brownmillerite Sr2Fe2O5 in No. 57, +1.6% axial strain along [010] at fixed cross-section / r²SCAN / average nearest-neighbor distance ⟨d_NN⟩ 2.038 angstrom / shortest O–X distance (X in the first shell) 1.873 angstrom / longest O–neighbour distance in the first coordination sphere 1.971 angstrom
VWS3Se in No. 156, under 6 GPa pressure / HISS / highest spin magnetic moment among all atomic sites 1.161 Bohr magnetons
LaCoSn in No. 129 / GGA-PBEsol / bulk modulus 67 GPa
CoNi2Se4 in No. 12, +0.5% (010) biaxial strain / r²SCAN / longest Co–neighbour distance in the first coordination sphere 2.776 angstrom / out-of-plane strain ε_⊥ for the (010) orientation -0.456 %
Ba7Y3O2 in No. 65 / SevenNet-l3i5 (machine-learned potential) / lowest zone-centre optic mode frequency (negative when imaginary) -85.47 1/cm
Cs2PbHfSe4 in No. 10 / GGA-PBEsol / volume per atom 31.1 Å³/atom
Zn3Pb2S4Se in No. 119, lattice fixed to that of Zn3Hg2S4Se / HSE / calculated E_g (direct) 1.404 eV
ordered GaP0.25As0.25Sb0.5 in No. 121 / GGA-PBEsol (remark: doubtful: the gap is so narrow that the bands may be inverted) / conduction-band effective mass 0.02 m₀